Calculated properties

HSE predicts that Si at the Ga position paired with a Ga monovacancy in GaP (charge +1, spin 3/2, about Cs symmetry, nucleus: P with 3 Ga at 2.34 to 2.37 Å, 3.92 Å from the atom with the most spin, mean of 2 alike) (remark: the ground state is unsure; the isotropic part lacks core polarization) has a smallest-magnitude principal value of the ³¹P hyperfine tensor of 65.6 MHz, a middle principal phosphorus-31 HFC value by magnitude of 65.9 MHz and a ³¹P HFC Azz (principal value of largest magnitude) of 270 MHz.
HSE predicts that Fe at the Ga position paired with P at the N position in GaN (charge +1, spin 2, about C3v symmetry, nucleus: P with 1 Fe at 2.22 Å and 3 Ga at 2.26 Å, part of the defect, 2.22 Å from the atom with the most spin) (remark: may be spin-contaminated; the isotropic part lacks core polarization) has a smallest-magnitude principal value of the ³¹P hyperfine tensor of 29.4 MHz, a middle principal phosphorus-31 HFC value by magnitude of 29.4 MHz and a ³¹P HFC Azz (principal value of largest magnitude) of -47.7 MHz.
HSE gives Sn at the In position paired with a P monovacancy in InP (charge +1, spin 1/2, about Cs symmetry, nucleus: P with 4 In at 2.55 to 2.58 Å, 2.55 Å from the atom with the most spin, mean of 2 alike) (remark: this charge is never the stable one; the isotropic part lacks core polarization) a smallest-magnitude principal value of the ³¹P hyperfine tensor of 76.0 MHz, a middle principal phosphorus-31 HFC value by magnitude of 77.8 MHz and a ³¹P HFC Azz (principal value of largest magnitude) of 125 MHz.
HSE gives P at the Si position paired with P at the Si position in zircon (ZrSiO4) (charge +1, spin 1/2, about Cs symmetry, nucleus: P with 4 O at 1.52 to 1.55 Å, part of the defect, 3.7 Å from the atom with the most spin) (remark: this charge is never the stable one; the isotropic part lacks core polarization) a smallest-magnitude principal value of the ³¹P hyperfine tensor of -0.43 MHz, a middle principal phosphorus-31 HFC value by magnitude of -1.89 MHz and a ³¹P HFC Azz (principal value of largest magnitude) of 6.83 MHz.
HSE gives Al at the Si position paired with P at the Si position in sinoite (Si2N2O) (charge -1, spin 1/2, about C1 symmetry, nucleus: P with 1 O at 1.61 Å and 3 N at 1.71 to 1.89 Å, part of the defect and with the most spin) (remark: this charge is never the stable one; the isotropic part lacks core polarization) a smallest-magnitude principal value of the ³¹P hyperfine tensor of 2695 MHz, a middle principal phosphorus-31 HFC value by magnitude of 2740 MHz and a ³¹P HFC Azz (principal value of largest magnitude) of 3072 MHz.
HSE gives Hf on Ge's site next to P on Ge's site in α-quartz GeO2 (P3121) (charge 0, spin 1/2, about C1 symmetry, nucleus: P with 4 O at 1.53 to 1.56 Å, part of the defect, 3.55 Å from the atom with the most spin) (remark: this charge is never the stable one; the isotropic part lacks core polarization) a smallest-magnitude principal value of the ³¹P hyperfine tensor of -2.57 MHz, a middle principal phosphorus-31 HFC value by magnitude of -5.98 MHz and a ³¹P HFC Azz (principal value of largest magnitude) of -7.56 MHz.
HSE gives N at the O position paired with P at the Si position in zircon-type HfSiO4 (charge +1, spin 1/2, about Cs symmetry, nucleus: P with 3 O at 1.54 Å and 1 N at 1.63 Å, part of the defect, 1.63 Å from the atom with the most spin) (remark: the isotropic part lacks core polarization) a smallest-magnitude principal value of the ³¹P hyperfine tensor of -85.7 MHz, a middle principal phosphorus-31 HFC value by magnitude of -86.3 MHz and a ³¹P HFC Azz (principal value of largest magnitude) of -92.6 MHz.